DFT results

Formula; Symmetry; Method; Result
V12Pt3Al; Pmmm; r2SCAN meta-GGA; largest spin moment within a sphere 0.37 μB
BiCm₃O₃; C2/m; r2SCAN meta-GGA; largest spin moment within a sphere 6.35 μB
Cs2HgZn3F12; C2/m; r2SCAN meta-GGA; largest spin moment within a sphere 0.31 μB
V₂S₉; C2/c; r²SCAN+rVV10; largest spin moment within a sphere 0.71 μB
MgCo₄Ga₅; P4/mmm; r2SCAN meta-GGA; largest spin moment within a sphere 0.93 μB
vanadium tetraphosphide; C2/c; r2SCAN meta-GGA; largest spin moment within a sphere 1.62 μB
SrIn₂PaI₈; P2/m; r²SCAN+rVV10; largest spin moment within a sphere 1.04 μB
LaMn5Si3; Cmcm; r2SCAN meta-GGA; "largest spin moment within a sphere 3.31 μB; best other order less best altermagnet -6.6 meV per magnetic atom"